We ran r²SCAN on chalcopyrite magnesium silicon nitride and found that its single-axis rms displacement u_rms (Mg, 0 K) is 0.049 Å, its single-axis rms displacement u_rms (Si, 0 K) is 0.038 Å and its single-axis rms displacement u_rms (N, 0 K) is 0.049 Å.